- hydroxylated m-HfO<sub>2</sub>(001) at a bridging OH coverage of 7.6 nm⁻², surface Hf atom (bonded to 6 O, and to O of the adsorbate; 1.1 Å below the adsorbate-free surface's top heavy atom) beside intact adsorbed RuO4, coverage 0.95 × 10¹⁴ cm⁻²: PBEsol ΔSCF on r²SCAN+rVV10 geometries (remark: its lab check passed, but had no case like this; less sure for a transition metal in a compound) core-level Hf 4f7/2 binding-energy shift (relative to the substrate's own line) 0.12 eV